Computed values

Calculations on tetrakis(dimethylamido)molybdenum adsorbed on a full inhibitor layer of bis(dimethylamino)dimethylsilane (bound by SiMe2(NMe2)2 + H* → SiC4H12N* + C2H7N; 2.1 per nm²), less one molecule per cell, on amorphous SiO2 with 4.1 OH per nm² (1.45 nm² cell, gas at 10 Pa) with transition-state theory on optB88-vdW//r2SCAN+rVV10 (remark: not checked against measurements; one patch of a glass that a learned potential made; the reference layer relaxed to a lower form; the slab has a lower form; with estimated vibrations) yield a log10 of the equilibrium site occupancy (fraction of sites) by the intact molecule at 250 °C, neglecting reactions of -5.9. With optB88-vdW//r2SCAN+rVV10, we obtain for the reaction Ru(acac)3 → Ru(acac)2* + acac* (Ru(acac)3 = tris(acetylacetonato)ruthenium) at a full inhibitor layer of butanethiol (bound by BuSH → C4H9S* + ½ H2; 5.7 per nm²), less one molecule per cell, on bare Ru(0001) (1.57 nm² cell) (remark: not checked against measurements; a structure isn't fully relaxed; a surface atom is drawn up, over an unknown barrier; from a constrained structure, not a true saddle) an apparent barrier (transition state vs. separated reactants) of 4.94 eV, a reaction barrier from the adsorbed state of 6.28 eV and a change in transition-state energy on inhibition, inhibited minus uninhibited, most favourable site on each surface of 7.85 eV. With RPBE//r2SCAN+rVV10, we obtain for the reaction MoCl5 → MoCl4* + Cl* on CoSi2(111) (bare, Si-Co-Si termination) (1.10 nm² of surface per supercell) (remark: r2SCAN+rVV10 missed its lab check on barriers; a lower, reacted state exists) a reaction barrier from the adsorbed state of 0.06 eV. With HSE06-D3(BJ)//r2SCAN+rVV10, we obtain for the reaction Hf(NMe2)4 → HfC8H24N4(H2)* (in which the surface's O-H bond parts, with what it took from the surface in brackets; Hf(NMe2)4 = tetrakis(dimethylamido)hafnium) at a full inhibitor layer of butylphosphonic acid (bound by BuPO3H2 + OH* → PC4H10O3* + H2O; 1.4 per nm²) on amorphous WO3 with 4.1 × 10¹⁴ OH/cm² (model of W native oxide) (1.46 nm² of surface per supercell) (remark: not checked against measurements; one patch of a glass that a learned potential made) a ΔE_rxn (separated reactants → adsorbed products) of -3.45 eV.